Calculated properties

Crystal & Symmetry & Method & Remark & Mean electron mass [m_e] \\
\hline
AlF$_{4}$Ga$_{3}$O$_{4}$ & P3m1 & LDA & - & 0.34 \\
Ga$_{2}$NbO$_{8}$Ta & Cm & LDA & doubtful & 1.69 \\
Cl$_{6}$CsMgSb & P312 & v2-sregTM & - & 1.40 \\
AgInSnTe$_{4}$ & I$\bar{4}$ & TASK & doubtful & 0.18 \\
BrHIRb & Pm & r2SCAN & - & 0.39 \\
ZrTiSn2C4 & P3m1 & optPBE-vdW & - & 0.51 \\
InN$_{4}$Sc$_{2}$Y & P2/m & r2SCAN & - & 0.33 \\
FLiRb$_{2}$Te & P4/mmm & PBEsol & - & 0.29 \\
Pb$_{5}$SSe$_{2}$Te$_{2}$ & R3m & LDA & doubtful: the gap is so narrow that the bands may be inverted & 0.10 \\
CdS$_{2}$Se$_{2}$Zn$_{3}$ & P3m1 & PBEsol & - & 0.12 \\
Br$_{3}$Ca$_{3}$Sb & Pm$\bar{3}$m & WC & - & 0.40 \\
La$_{2}$MgO$_{6}$Zr & R$\bar{3}$ & LDA (VWN) & - & 2.29 \\
HgMg$_{3}$Se$_{4}$ & P$\bar{4}$3m & PBEsol & - & 0.13 \\
O$_{8}$Ta$_{2}$Zn$_{3}$ & Cmce & LDA+U & - & 0.47 \\
Cu$_{2}$S$_{2}$Sc$_{2}$SeTe & Cm & PBEsol & - & 1.28 \\
Cs$_{2}$S$_{4}$SrZn$_{2}$ & C2/m & r2SCAN & - & 0.31 \\
AuGaSe2 & I-42m & PBEsol & - & 0.46 \\
Bi$_{2}$OTe$_{2}$ & Cmc2$_{1}$ & PBEsol & doubtful & 0.19 \\
Cs$_{2}$PbSe$_{4}$Zn$_{2}$ & C2/m & r2SCAN & - & 0.44 \\
H$_{2}$INa & P2$_{1}$/m & rVV10 & - & 0.50 \\
Br$_{4}$Cl$_{2}$LuRb$_{3}$ & P$\bar{1}$ & r2SCAN+D4 & - & 0.41 \\
AgBa$_{2}$CuSb$_{2}$ & P$\bar{6}$m2 & HSE06 & - & 0.27 \\
BaN$_{2}$Sn & I$\bar{4}$2d & r2SCAN & - & 0.32 \\
N$_{4}$Sn$_{2}$Zr & R3m & PBEsol & - & 0.17 \\
Cu$_{3}$Se$_{3}$TaTe & R3m & PBEsol & - & 1.04 \\
AcCs$_{2}$LaS$_{3}$Te & Pm & SCAN+rVV10 & doubtful & 0.54 \\
KLi2VO4 & I-42m & SOGGA11 & doubtful: it relaxed to a cell whose proportions differ from the given one's by over 8% & 8.08 \\
HgMgTe$_{2}$ & Amm2 & r2SCAN & - & 0.12 \\
zinc carbodiimide & R$\bar{3}$m & OFR2 & - & 0.70 \\
Ca$_{2}$STe$_{2}$Zn & Immm & optB88-vdW & - & 0.68 \\
Al$_{4}$NP$_{3}$ & P3m1 & HSE06 & - & 0.22 \\
Mg$_{5}$PbSe$_{6}$ & C2/m & r2SCAN+rVV10 & - & 0.41 \\